First-principles data

| Crystal | Symmetry | System | Theory | Remark | Calculated band gap [eV] | experiment |
|---|---|---|---|---|---|---|
| triclinic ordered Cs<sub>0.5</sub>K<sub>0.5</sub>SbS<sub>0.5</sub>Se<sub>1.5</sub> | P1 | - | HSE06 hybrid DFT | - | 2.26 | - |
| rhombohedral Gd6 O12 Te1 | R-3 | - | PBEsol+SOC | - | 2.13 | - |
| monoclinic Al2 N4 Sc1 Y1 | C2/m | (001) in-plane biaxial strain of +4.5% | HSE06 hybrid DFT | - | 1.83 | - |
| α-zinc pyrovanadate | - | (001) in-plane biaxial strain of +2% | r2SCAN meta-GGA | - | 2.88 | - |
| trigonal ordered ScIn<sub>0.5</sub>Ga<sub>0.5</sub>O<sub>3</sub> | P-3m1 | - | HSE06 hybrid DFT | - | 3.75 | - |
| orthorhombic ordered In<sub>0.2</sub>Ga<sub>0.8</sub>P<sub>0.6</sub>As<sub>0.4</sub> | Imm2 | - | r2SCAN meta-GGA | - | 1.39 | - |
| tetragonal Ga1 Ti2 Zn1 | P4/mmm | - | HSEsol | - | 0.00 | - |
| orthorhombic Br1 H4 I1 Li2 O2 | Pmm2 | uniaxial [001] strain of +1% | GW (G₀W₀@r2SCAN) | - | 6.46 | - |
| TiNbTa4C6 | C2/m | - | r2SCAN meta-GGA | - | 0.00 | - |
| orthorhombic Ca4 Mg1 Te5 | Immm | - | HSE06 hybrid DFT | - | 2.39 | - |
| trigonal Ge3 S2 Se4 | P3m1 | - | DFT-LDA | - | 0.00 | - |
| monoclinic Cd1 Cu2 S3 Sn1 Te1 | Cm | - | HISS | - | 1.49 | - |
| SrBeAsH | P3m1 | - | HISS+SOC | - | 2.44 | - |
| tetragonal As2 Ca2 Mn3 O2 | I-4m2 | - | GGA-PBEsol | - | 0.00 | - |
| rhombohedral In1 O3 Sb1 | R3c | - | HSE12s | doubtful | 4.42 | - |
| AlNbO4 | P2/c | - | r2SCAN+rVV10 | - | 3.62 | - |
| monoclinic Br2 Pt1 Te1 | P2<sub>1</sub>/m | in the PtTeCl<sub>2</sub> lattice | rVV10 | - | 0.85 | - |
| Cu2HgO4 | I41/amd | on the lattice of Cu2ZnO4 | B3LYP+SOC | - | 1.93 | - |
| trigonal Hf1 N3 Ti1 V1 | P3m1 | (0001) in-plane biaxial strain of -1.6% | r2SCAN+SOC | - | 0.00 | - |
| Pd (palladium) | - | - | PBEsol+DMFT | - | 0.00 | band gap = 0 eV (a metal, no gap) |
| K2AcScSe4 | P2/m | - | HSE06 hybrid DFT | - | 2.66 | - |
| monoclinic ScAlO<sub>3</sub> (scandium aluminate) | P2<sub>1</sub>/m | - | r2SCANh | - | 6.49 | - |
| rhombohedral Bi1 Ga2 La1 O6 | R3 | - | r2SCAN+D3(BJ)-ATM | - | 3.64 | - |
| B7P2Bi3Sb2 | R3m | at 2.5 GPa | Hartree-Fock | - | 5.84 | - |